We ran DFT-r2SCAN on MnFe<sub>3</sub>B<sub>4</sub> in Pmm2, no. 25 and found that its site moments (Mn) is 2.41 μB.
We ran DFT-r2SCAN on Mg4Ga15Al in P4/mmm and found that its unscreened plasma energy of free electrons is 9.02 eV, its least unscreened plasma energy over polarisations is 8.42 eV, its lowest plasmon is 13.77 eV, its plasmonic quality −ε1/ε2 at 633 nm is 2.4, its sunlight absorbed by an opaque piece is 10 % and its daylight through a 10 nm film is 10 %.
When SrNiRuGe<sub>2</sub> in I-4m2, no. 119 is calculated with DFT-r2SCAN (remark: metallic, and in good metals electrons carry most of the heat), the electronic thermal conductivity by Wiedemann Franz at 300 K is 37 W/(m K), the bulk over shear modulus is 1.49, the longitudinal sound speed is 4.68 km/s, the transverse sound speed is 2.79 km/s, the mean sound speed is 3.09 km/s, the Debye temperature is 347 K and the minimum lattice thermal conductivity is 0.81 W/(m K).
We ran DFT-r2SCAN on Na<sub>2</sub>Ag<sub>2</sub>ThS<sub>4</sub> in C2/m, no. 12 and found that its volume is 23.2 Å³/atom.
When C<sub>8</sub>H<sub>8</sub>CuN<sub>6</sub>O<sub>4</sub> in P2<sub>1</sub>/c, no. 14 is calculated with r2SCAN+rVV10, the electron effective mass is 2.50 m_e.
When LiV(HPO4)(PO4) in P21 is calculated with DFT-HSE06, the calculated least direct gap is 2.73 eV.
We ran DFT-r2SCAN on MgRu<sub>2</sub>Sn in P4/mmm, no. 123 and found that its states at Fermi level with spin-orbit coupling is 0.96 per eV per atom.
When Na2Sc2VO6 in C2/m is calculated with r2SCAN+U, the effective density of valence states at 300 K is 7e+20 per cm³, the distance to the next valence band of its spin is 1.40 eV and the distance to the valence top of the other spin is 1.42 eV.
We ran DFT-r2SCAN on EuGe<sub>3</sub> in P6<sub>3</sub>/mmc, no. 194 (remark: metallic, and in good metals electrons carry most of the heat) and found that its electronic thermal conductivity by Wiedemann Franz at 300 K (PBEsol) is 20 W/(m K), its bulk over shear modulus is 2.02, its longitudinal sound speed is 3.42 km/s, its transverse sound speed is 1.87 km/s, its mean sound speed is 2.08 km/s, its Debye temperature is 222 K and its minimum lattice thermal conductivity is 0.51 W/(m K).
When Zr<sub>3</sub>NiGe<sub>2</sub> in Pnma, no. 62 is calculated with DFT-r2SCAN, the mean Bader basin volume (Zr) is 15.9 Å³, the mean Bader basin volume (Ni) is 16.1 Å³ and the mean Bader basin volume (Ge) is 23.1 Å³.
We ran r2SCAN+rVV10 shifted to the HSE06 gap on CsRe<sub>3</sub>S<sub>4</sub>Br<sub>2</sub> in P2<sub>1</sub>/c, no. 14 and found that its onset of direct absorption at 1 per μm is 2.81 eV, its calculated onset above band gap is 0.18 eV, its onset of direct absorption at 10 per μm is 2.88 eV, its direct absorption at 589 nm is 0.00 per μm and its efficiency of an ideal solar cell 0.5 μm thick by direct absorption is 6.6 %.
We ran DFT-r2SCAN on YSc3Ag2 in Pmc21 and found that its interband ε2 (3 eV) is 8.6 and its interband ε2 (5 eV) is 3.9.
We ran r2SCAN+rVV10 on CsEuI<sub>3</sub> in P4/mbm, no. 127 and found that its energy above hull is 23 meV/atom, its cohesive energy is 3.34 eV/atom, its density is 4.59 g/cm³ and its formation energy with spin-orbit coupling is -1.814 eV/atom.
When Mg<sub>2</sub>RhPd in P4/mmm, no. 123 is calculated with DFT-r2SCAN, the field gradient Vzz (Mg) is 0.15 ×10²¹ V/m², the field gradient's asymmetry (Mg) is 0.00, the quadrupole coupling size (Mg) is 0.730 MHz, the highest NQR line (Mg) is 0.219 MHz, the field gradient Vzz (Rh) is 1.75 ×10²¹ V/m² and the field gradient's asymmetry (Rh) is 0.00.
When Rb2ZnGeS4 in Fddd, orthorhombic is calculated with r2SCAN + SOC, the valence spin splitting is 0.00 meV, the valence spin splitting coefficient α is 0.00 eV Å, the conduction spin splitting is 0.00 meV and the conduction spin splitting coefficient α is 0.00 eV Å.
When AgGa(SeO<sub>3</sub>)<sub>2</sub> in Pnma, no. 62 is calculated with DFT-r2SCAN, the calculated band gap is 3.57 eV.